DFT results

## CaPt3O4 (Pm-3n, cubic)
r2SCAN results
net magnetic moment: 0.00 μB/atom

## Pd43Se6 (Cmm2, orthorhombic)
r2SCAN+rVV10 results
remark: the magnetic order is undecided
net magnetic moment: 0.21 μB/atom

## Nb3Rh4Sb4 (P-43m)
r2SCAN results
net magnetic moment: 0.00 μB/atom

## SrSc7Hf8N16 (R-3m, rhombohedral)
r2SCAN results
net magnetic moment: 0.00 μB/atom

## ThOs2SiC (Cmcm, orthorhombic)
SCAN results
net magnetic moment: 0.00 μB/atom

## Mn3Co4Si (I4/mmm, tetragonal)
r2SCAN results
net magnetic moment: 1.62 μB/atom

## ordered K0.5Na0.5ZnHTe (P21/m, monoclinic)
r2SCAN+rVV10 results
net magnetic moment: 0.00 μB/atom

## Sc2SnS4 (C2/m, monoclinic)
r2SCAN+rVV10 results
net magnetic moment: 0.00 μB/atom

## Ni3V2O8 (Cmce)
r2SCAN+U results
remark: the magnetic order is undecided
net magnetic moment: 0.15 μB/atom

## Tl3PaF8 (Pm-3m, cubic)
PBE0 results
net magnetic moment: 0.00 μB/atom

## RaSmCdPSe2 (Cmcm)
r2SCAN results
remark: 4f moments left out
net magnetic moment: 0.00 μB/atom

## MgIr2PtGaGe (Pnma)
r2SCAN results
net magnetic moment: 0.00 μB/atom

## Ni2SnSb (Pmmn, orthorhombic)
r2SCAN+rVV10 results
net magnetic moment: 0.00 μB/atom

## BaCaZn2Ga2O7 (Pna21, orthorhombic)
r2SCAN results
net magnetic moment: 0.00 μB/atom

## Nb2S (Fmm2, orthorhombic)
r2SCAN+D4 results
net magnetic moment: 0.00 μB/atom

## PbSiO4 (I41/amd, tetragonal)
r2SCAN+rVV10 results
net magnetic moment: 0.00 μB/atom

## AuAlTe2 (I-42d, tetragonal)
HSE06+D3 results
net magnetic moment: 0.00 μB/atom

## Li3YPt2In2 (R3m, rhombohedral)
r2SCAN results
net magnetic moment: 0.00 μB/atom

## Ba3O2 (I41md)
r2SCAN+rVV10 results
net magnetic moment: 0.00 μB/atom

## MgVRuIr (Pmma, orthorhombic)
r2SCAN results
net magnetic moment: 0.00 μB/atom

## Cs2PtIn4 (I4/mmm)
r2SCAN+rVV10 results
net magnetic moment: 0.00 μB/atom

## ScCo4Bi (F-43m, cubic)
r2SCAN results
net magnetic moment: 1.00 μB/atom

## Ga2AlAs3 (I-4m2, tetragonal)
r2SCAN+rVV10 results
net magnetic moment: 0.00 μB/atom

## ZrSn(BO3)2 (R-3)
r2SCAN results
net magnetic moment: 0.00 μB/atom

## SrTh2ON2 (I4/mmm, tetragonal)
r2SCAN results
net magnetic moment: 0.00 μB/atom

## SrZn2Si2 (I4/mmm, tetragonal)
r2SCAN results
net magnetic moment: 0.00 μB/atom

## Ti3VO6 (R3, rhombohedral)
r2SCAN results
net magnetic moment: 0.10 μB/atom

## Li2Ti9N12 (C2/m, monoclinic)
PBEsol results
net magnetic moment: 0.00 μB/atom

## Zn6ScTi2O4N5 (Cmc21, orthorhombic)
HSE06 results
net magnetic moment: 0.00 μB/atom

## KNa2Cu2AgAs2 (C2/m, monoclinic)
r2SCAN results
net magnetic moment: 0.00 μB/atom

## CaNiAl2 (Cmcm, orthorhombic)
r2SCAN+rVV10 results
net magnetic moment: 0.00 μB/atom

## AcNiGe (P4/nmm, tetragonal)
PBEsol results
net magnetic moment: 0.00 μB/atom